{"formula": "GaSb", "case": "biaxially strained by -3% in the (111) plane", "xc": "CHGNet 0.3.0+D3(BJ) (machine-learned potential)", "strain energy [meV per atom]": 2.791, "average in-plane normal stress (+ tensile, − compressive) [GPa]": -0.644}
{"formula": "Hf3ZrTiN5", "sg": "Imm2", "case": "-1.5% biaxial strain in the (001) plane", "xc": "SevenNet-l3i5 (machine-learned potential)", "strain energy [meV per atom]": 7.435, "average in-plane normal stress (+ tensile, − compressive) [GPa]": -7.001}